DFT results

| compound | symmetry | system | theory | remark | result |
|---|---|---|---|---|---|
| Si (silicon) | - | Ni at an interstitial site adjacent to substitutional Ga, charge 0, spin 1/2, about Cs symmetry, nucleus: Si with 1 Ni at 2.31 Å and 4 Si at 2.35 to 2.46 Å, 2.31 Å from the atom with the most spin | PBEsol on HSE06 geometries | - | net spin on the atom (in its Voronoi cell) 0.051 electrons |
| 4H-silicon carbide | - | vanadium incorporated on the Si sublattice adjacent to Sc incorporated on the Si sublattice, 4H polytype, charge +1, spin 1/2, on the quasi-cubic site of Si and the quasi-cubic site of Si, about C1 symmetry, nucleus: Si with 4 C at 1.86 to 1.88 Å, 1.86 Å from the atom with the most spin, mean of 2 alike | DD-PBE0 on HSE06 geometries | - | net spin on the atom (in its Voronoi cell) 0.004 electrons |
| ordered Hf0.5Zr0.5O2 | Pc, No. 7 | Y incorporated on the Zr sublattice adjacent to Sc incorporated on the Hf sublattice, polar orthorhombic phase, Hf and Zr in alternate (001) planes, charge -1, spin 1/2, about C1 symmetry, nucleus: Sc with 7 O at 2.11 to 2.33 Å, part of the defect, 2.12 Å from the atom with the most spin | PBEsol on HSE06 geometries | this charge is never the stable one | net spin on the atom (in its Voronoi cell) -0.010 electrons |
| m-zirconia | - | Cl incorporated on the O sublattice adjacent to C incorporated on the O sublattice, charge -2, spin 1/2, on the O site with 4 Zr at a mean 2.21 Å and the O site with 3 Zr at a mean 2.09 Å, about C1 symmetry, nucleus: C with 4 Zr at 2.13 to 2.21 Å, part of the defect, 4.83 Å from the atom with the most spin | r2SCAN on HSE06 geometries | - | net spin on the atom (in its Voronoi cell) 0.000 electrons |
| theta-alumina | - | H at an interstitial site adjacent to the Al vacancy, charge -1, spin 1/2, on the Al site with 4 O at a mean 1.77 Å, about Cs symmetry, nucleus: Al with 4 O at 1.73 to 1.79 Å, 3.19 Å from the atom with the most spin | r2SCAN on HSE06 geometries | - | net spin on the atom (in its Voronoi cell) -0.001 electrons |
| hexagonal La2O3 | P-3m1 | F on O's site next to Ge on La's site, charge -1, spin 1/2, on the O site with 4 La at a mean 2.39 Å, about C1 symmetry, nucleus: La with 7 O at 2.34 to 3.10 Å, 3.72 Å from the atom with the most spin | PBEsol on HSE06 geometries | this charge is never the stable one | net spin on the atom (in its Voronoi cell) 0.040 electrons |
| monoclinic hafnium oxide | - | F at an interstitial site adjacent to Ba incorporated on the Hf sublattice, charge 0, spin 1/2, about C1 symmetry, nucleus: Hf with 7 O at 2.05 to 2.26 Å, 2.23 Å from the atom with the most spin | DD-PBE0 on HSE06 geometries | a lower, rearranged state exists | net spin on the atom (in its Voronoi cell) -0.008 electrons |
| GaP (gallium phosphide) | - | Li incorporated on the Ga sublattice, charge -1, spin 1/2, about C3v symmetry, nucleus: Ga with 4 P at 2.33 to 2.38 Å, 6.01 Å from the atom with the most spin, mean of 3 alike | DD-PBE0 on HSE06 geometries | - | net spin on the atom (in its Voronoi cell) 0.009 electrons |
| beta-silicon nitride | P6_3/m, No. 176 | Ti incorporated on the Si sublattice adjacent to P incorporated on the Si sublattice, charge -2, spin 1/2, about C1 symmetry, nucleus: Ti with 4 N at 1.93 to 1.99 Å, part of the defect and with the most spin | HSE06 hybrid DFT | - | net spin on the atom (in its Voronoi cell) 0.843 electrons; net s spin on the atom (in its PAW sphere) 0.007 electrons; net p spin on the atom (in its PAW sphere) 0.008 electrons; net d spin on the atom (in its PAW sphere) 0.798 electrons |
| diamond-cubic Ge | Fd-3m | C on Ge's site next to N on Ge's site, at the measured lattice, charge -2, spin 1/2, about C1 symmetry, nucleus: Ge with 4 Ge at 2.45 to 2.48 Å, 4.32 Å from the atom with the most spin | r2SCAN on HSE06 geometries | probably depends on the cell's size | net spin on the atom (in its Voronoi cell) 0.035 electrons |
| HfSiO4 (hafnium silicate) | I4_1/amd, No. 141 | vanadium incorporated on the Hf sublattice, charge -1, spin 1, about Cs symmetry, nucleus: Si with 4 O at 1.62 to 1.63 Å, 2.85 Å from the atom with the most spin | HSE06 hybrid DFT | - | net spin on the atom (in its Voronoi cell) 0.000 electrons |
| AlN (aluminum nitride) | - | S incorporated on the N sublattice adjacent to Mg incorporated on the Al sublattice, charge +1, spin 1/2, about Cs symmetry, nucleus: Al with 4 N at 1.87 to 1.90 Å, 1.9 Å from the atom with the most spin, mean of 2 alike | PBEsol on HSE06 geometries | - | net spin on the atom (in its Voronoi cell) -0.001 electrons |